Computed values

crystal; system; theory; remark; ¹¹⁵In C_Q [MHz]; electric-field-gradient (EFG) asymmetry η
amorphous In-Ga-Zn oxide (In:Ga:Zn = 4:1:1); "In atom (neighbours O at 2.06, 2.08, 2.09, 2.23 and 2.24 Å; nearest metal Zn at 3.21 Å; 2.33 Å from the defect) at an O vacancy (charge +2; the missing O was bonded to 2 In, 1 Ga and 1 Zn; nearest metals Ga at 2.3 Å, In at 2.3 Å, In at 2.5 Å, Zn at 2.7 Å and In at 3.6 Å)"; LAK on r2SCAN geometries; "such values missed their lab check, which had only other elements; a learned potential made the glass; includes a lasting rearrangement of the glass"; 288; 0.46